At the r2SCAN level, Al substituting for Mo at the coincidence interface of tetragonal MoSi2(110) with N-terminated WC-type TaN(0001) (most stable site, one solute atom per 0.71 nm², matched at 4:9 surface cells, rotated by 0.1°, TaN strained by 2.8% and 2.5%) (remark: an idealized interface, with no sites tried inside the TaN; a lower, rearranged form isn't counted; may not be fully relaxed) shows a distance from the Al solute to the nearest N atom of 1.91 angstrom, a Bader charge of the aluminum solute of 2.09 e, a μ_Hirshfeld(Al solute) of 0.01 Bohr magnetons and a volume of the Voronoi polyhedron around the Al solute of 13.0 Å3.